Simulation summary

W2MoVTe8 in Pmm2, #25, Nb_W (site 1 of 2), on 1 of 4 sublattice sites; r²SCAN+rVV10; lattice constant a: 3.574 Å; lattice constant b: 14.12 Å; lattice constant c: 6.189 Å; mean distance from the doped site to its 6 nearest neighbours: 2.770 Å; change in volume per atom: 1.086 %
Ti2Ru in I4/mmm, #139, vanadium incorporated on the Ti sublattice, on 1 of 18 sublattice sites; HSE06; substitution energy: 0.16 eV
Ca2MgZn3 in P63/mmc, neutral Zn-on-Ca antisite, 36-atom cell; HSE06; density of states within about 0.4 eV of the Fermi level: 0.427 states/eV per atom
Ir4Al(110) surface in I4/m, #87, 8.5 Å slab; r²SCAN+SOC; surface energy: 3.04 J/m²
RhPt4Pd7 in P-3m1, #164, Au_Pt (site 2 of 2), 25% Au doping; r2SCAN; density of states within about 0.4 eV of the Fermi level: 1.488 states/eV per atom
Ti8AlSb2(100) surface in C2/m, #12, 13.3 Å slab; HISS; density of states within about 0.2 eV of the Fermi level: 0.691 states/eV per atom
BaYAgS2Se in Cmcm, As substituting for Se, 1 in 6; BLYP (remark: doubtful: the moment doesn't fit the electron count, so bands are partly filled on this k-mesh); net spin moment of the cell: 0.690 μB; largest spin moment on one atom: 0.140 μB
Zr2Zn3(001) surface in Cmcm, #63, 8.4 Å slab; vdW-DF3-opt2 (remark: doubtful: it includes the strain energy of another functional's geometry); surface energy: 1.79 J/m²
Y4Ni2AlGa in P4/mmm; r2SCAN; calculated band gap: 0.00 eV
AgCu2VSe4 in P-42m, neutral Ag-on-Cu antisite, 32-atom cell, from the pure elements; MS1 (remark: doubtful: it includes the strain energy of another functional's geometry); defect formation energy: 0.47 eV
Si3C(11-20) surface in P-6m2, #187, 8.5 Å slab; HSE06; calculated band gap: 0.56 eV
Pb8S3SeTe4 in R-3m, neutral Li interstitial, 32-atom cell, from the pure elements; LAK (remark: doubtful: it includes the strain energy of another functional's geometry); defect formation energy: 0.20 eV
TaRh2(001) surface in I41/amd, #141, 17.9 Å slab; PBEsol; work function: 4.82 eV
Ca2Ru3CoB4 in P-4m2, #115, Cu_Ru (site 3 of 3), on 1 of 12 sublattice sites; r²SCAN+rVV10; density of states within about 0.4 eV of the Fermi level: 0.422 states/eV per atom
CsVCl6 in F-43m, (110) surface, 7.1 Å film; HSE06; mean distance to the nearest neighbour: 2.401 Å; distance between the film's outermost nuclei: 7.110 Å; shortest distance between two atoms: 2.206 Å
Ge2OF4 in Cc, #9, H_i^0, 28-atom cell, μi = μi(pure element); LDA (remark: doubtful: it includes the strain energy of another functional's geometry); defect formation energy: 0.34 eV